Simulation summary

* clean Si(100)-p(2×2) surface with asymmetric dimers, Cl atom (in Cl3W; bonded to W) of reacted WCl5 (split into Cl3W (on Si) and 2 × Cl (on Si)), coverage = 0.85/nm2: r2SCAN+rVV10 (remark: other products may be lower) d(Cl–W) 2.25 Å, height along the surface normal, measured from the adsorbate-free slab's topmost heavy atom 3.6 Å
* bare CoSi2(111), ending in a Si-Co-Si trilayer, Cl atom (bonded to W) of intact adsorbed WOCl4, coverage 0.91 per nm²: r2SCAN+rVV10 (remark: partly dissociated, with a bond stretched by over 18%; at best metastable, as a reacted form is lower) d(Cl–W) 2.30 Å, height along the surface normal, measured from the adsorbate-free slab's topmost heavy atom 4.1 Å